Ir [Fm-3m], solute W on the (111) surface, unreconstructed, with the B step (close-packed, with a triangular microfacet), on the vicinal (332) surface with terraces 12.5 Å wide, one W per 8.1 Å of step, with W in place of a top-layer Ir atom in the terrace's middle by PBEsol => z − z(unrelaxed terrace) -0.07 Å, nearest W–Ir separation 2.62 Å
Ru [P63/mmc], solute Co on the (0001) surface, unreconstructed, with the B step (close-packed, with a triangular microfacet), on the vicinal (01-19) surface with terraces 10.5 Å wide on average, between A and B steps in turn, one Co per 8.1 Å of step, with Co in place of a top-layer Ru atom in the terrace's middle by PBEsol => z − z(unrelaxed terrace) -0.14 Å, nearest Co–Ru separation 2.50 Å
titanium nitride [Fm-3m, cubic], F adatom on the (100) surface, F bound to 1 terrace Ti midway between steps, F–F spacing 8.4 Å parallel to the steps, which run along [010] between 10.5 Å terraces on non-reconstructed vicinal (501) by PBEsol => z − z(unrelaxed terrace) 1.97 Å, nearest F–Ti separation 1.84 Å